Calculated properties

## amorphous SiO₂ bearing 4.1 OH groups per square nanometer, intact adsorbed HfF4, coverage 0.69 per nm²
r2SCAN on r2SCAN+rVV10 geometries results
remark: one small patch, and a learned potential made the glass; the surface is metastable, as it has a lower form
change in vacuum level on adsorption (after minus before): 0.82 eV